First-principles data

r2SCAN gives an O atom (bonded to 1 Ga and 2 Zn; 3.55 Å from the defect) at an O vacancy (charge +2; the missing O was bonded to 1 In, 1 Ga and 1 Zn; nearest metals In at 2.1 Å, Zn at 2.2 Å, Ga at 2.4 Å, Zn at 2.9 Å and Zn at 3.0 Å) in InGaZnO4 with an amorphous structure (remark: not checked against measurements; a learned potential made the glass; without the cell's charged background, about 0.2 eV higher per unit of positive charge; with the core hole its sign may differ) an initial-state O 1s binding-energy shift (relative to its element's mean in the defect-free film) of -0.20 eV and an initial-state O 1s binding-energy shift (relative to the same atom without the defect) of -0.21 eV.